According to AM05, Ti2TaMo3 (space group Cmmm) has a volume per atom of 15.6 Å³/atom.